{"formula": "Y2TaAlC2", "sg": "P63/mmc, No. 194", "xc": "r²SCAN", "Wulff-averaged surface energy [J m⁻²]": 1.28, "ECS flatness": 1, "elongation of the crystal's equilibrium form": 1.23, "5 nm particle formation energy [eV per atom]": -0.330}
{"formula": "Na4Fe5O10", "sg": "P-1", "xc": "r²SCAN+U+rVV10", "theoretical band gap [eV]": 0.92}
{"formula": "GaAsSe", "sg": "Pnma, No. 62", "xc": "r²SCAN", "shear modulus [GPa]": 11, "E [GPa]": 27}
{"formula": "CsSn15Te15I", "sg": "P1, No. 1", "xc": "r²SCAN", "crystal density [g/cc]": 5.93, "energy above the convex hull of competing phases [meV per atom]": 51, "cohesive energy [eV per atom]": 2.96}
{"formula": "ordered In0.5Ga0.5S", "sg": "Pmn21, No. 31", "xc": "r²SCAN+rVV10", "crystal density [g/cc]": 4.70, "cohesive energy [eV per atom]": 3.65}
{"formula": "ordered Mg0.5Zn0.5O", "sg": "Cmmm, No. 65", "xc": "r²SCAN+rVV10", "total magnetic moment per atom [Bohr magnetons per atom]": 0.00}
{"formula": "Rb5Ba4Ta4O16", "sg": "Cmmm, No. 65", "xc": "r²SCAN+rVV10", "volume per atom [Å³ per atom]": 18.9}
{"formula": "tricalcium tellurate", "sg": "R-3, No. 148", "xc": "PBEsol", "total magnetic moment per atom [Bohr magnetons per atom]": 0.00}
{"formula": "NaCa4B3N6", "sg": "Im-3m, No. 229", "xc": "r²SCAN+rVV10", "volume per atom [Å³ per atom]": 13.3}
{"formula": "Li2AgI3", "sg": "Cmc21, No. 36", "xc": "HSE06", "theoretical band gap [eV]": 4.18}
{"formula": "RaHfO3", "sg": "Pm-3m, No. 221", "case": "(110) facet", "xc": "r²SCAN", "surface energy [J m⁻²]": 1.50}
{"formula": "cadmium orthosilicate", "sg": "Fddd, No. 70", "case": "H interstitial (H_i)", "xc": "a hydrogen-like model (on r²SCAN's band mass)", "remark": "a hydrogen-like estimate", "donor ionisation energy (E_C − E_D) [eV]": 0.04, "depth of the defect's deepest level from the nearer band edge [eV]": 0.04}
{"formula": "Tl4MgTe3", "sg": "I4/mcm, No. 140", "xc": "r²SCAN+rVV10", "volume per atom [Å³ per atom]": 30.4}
{"formula": "W3Mo22S47", "sg": "P31m, No. 157", "xc": "r²SCAN+rVV10", "remark": "the magnetic order is undecided", "largest atom-resolved magnetic moment [μ_B]": 1.42, "volume magnetization μ_0M [T]": 0.02, "E(lowest non-FM order) − E(FM) [meV per magnetic atom]": 0.0}
{"formula": "Ba2BiAlO6", "sg": "Fm-3m, No. 225", "xc": "r²SCAN+rVV10", "total magnetic moment per atom [Bohr magnetons per atom]": 0.00}
{"formula": "La2MgSiO6", "sg": "R-3, No. 148", "xc": "DD-RSH-CAM with spin-orbit coupling", "theoretical band gap [eV]": 6.46}
{"formula": "Al2SiSe", "sg": "I-42d, No. 122", "xc": "HSE06", "formation energy from the elements [eV per atom]": -0.37}
{"formula": "Mg5RhPd5Pb", "sg": "Pmmm, No. 47", "xc": "r²SCAN", "theoretical band gap [eV]": 0.00}
{"formula": "Cr2GeC", "sg": "R-3m", "case": "neutral Ge vacancy", "xc": "r²SCAN", "net moment change per monovacancy (ΔM_vac) [μ_B]": 4.26}
{"formula": "VNi2Bi", "sg": "P4/nmm, No. 129", "case": "(001) facet, slab: large", "xc": "RPBE", "E_ads(H) from RPBE [eV]": -0.02, "RPBE E_ad(OH) [eV]": 1.02, "ΔE(*H) − ΔE(*OH) (GGA-RPBE) [eV]": -1.04}
{"formula": "ordered BeTe0.25S0.75", "sg": "Pmn21, No. 31", "xc": "HSE06", "theoretical lowest direct bandgap [eV]": 3.97, "crystal density [g/cc]": 3.35, "energy above the convex hull of competing phases [meV per atom]": 67}
{"formula": "BaTa16Ru9", "sg": "P4/nmm, No. 129", "xc": "r²SCAN", "crystal density [g/cc]": 13.71, "energy above the convex hull of competing phases [meV per atom]": 65, "cohesive energy [eV per atom]": 7.44, "total DOS at the Fermi energy [per eV per atom]": 0.59}
{"formula": "Ni2Pd4GaSi5", "sg": "P21, No. 4", "case": "neutral Ni-site vacancy (VNi), Ni-rich", "xc": "r²SCAN", "formation enthalpy [eV]": 1.86}
{"formula": "Zn2Sc3In5Sn2O18", "sg": "P-1, No. 2", "case": "(1-20) facet", "xc": "r²SCAN", "surface energy [J m⁻²]": 1.13}
{"formula": "KPd2GaSe4", "sg": "P4/nmm, No. 129", "xc": "HSE06", "theoretical band gap [eV]": 1.08}
{"formula": "Sr4NiPd3B4N4", "sg": "P-42m, No. 111", "xc": "r²SCAN", "formation energy from the elements [eV per atom]": -0.94}
{"formula": "AgScInO3(OH)", "sg": "P21/m, No. 11", "xc": "a fit to the RPA's screening (on r²SCAN's bands)", "inverse screening length [Å⁻¹]": 1.37}
{"formula": "Zn3TiGe2O9", "sg": "P-3, No. 147", "xc": "r²SCAN+rVV10", "electron DOS mass [m0]": 0.83, "DOS effective mass m_d* for holes [m0]": 13.60, "minimum energy separation to the next conduction band for states near the CBM [eV]": 0.15, "effective electron mass m_n* in the direction of lowest mass [m0]": 0.64, "heaviest principal electron mass [m0]": 2.84, "magnitude of the exchange splitting of the conduction band edge [eV]": 0.00}
{"formula": "Ti3W10C13", "sg": "R-3m", "case": "(01-18) surface", "xc": "r²SCAN", "surface energy [J m⁻²]": 3.52}
{"formula": "Ca3Cu4WO8", "sg": "R-3m, No. 166", "xc": "HSE06", "formation energy from the elements [eV per atom]": -1.89}
{"formula": "Co3Sn7", "sg": "Im-3m, No. 229", "case": "(100) facet, without spin polarization", "xc": "r²SCAN", "work function Φ [eV]": 4.46}
{"formula": "La2Pa2TiN5", "sg": "Immm", "xc": "r²SCAN", "shear modulus [GPa]": 83, "E [GPa]": 207}